DFT results

With r2SCAN, we obtain for Nb13In3 (space group No. 38) a compression modulus of 157 GPa. With r2SCAN, we obtain for NdAlO3 (space group No. 167) a compression modulus of 207 GPa.